Simulation summary

KLiSiF6 in P-31c; r²SCAN+rVV10 (remark: without LO-TO splitting); highest Γ-point phonon frequency: 844 cm⁻¹
BeAuScS3 in P3m1, temperature: 300; Boltzmann equation in PBEsol; average lattice thermal conductivity at 300 K from the Boltzmann transport equation (PBEsol): 6.53 W m-1 K-1
chalcopyrite ZnGeAs2 in I-42d; r2SCAN; electronic contribution to the dielectric constant: 13.32
TaCuB4 in P6/mmm; r2SCAN; volumetric mass density: 8.79 g/cm3; energy above the convex hull of competing phases: 221 meV/atom; cohesion energy: 6.25 eV atom⁻¹; DOS at the Fermi level: 0.24 per eV per atom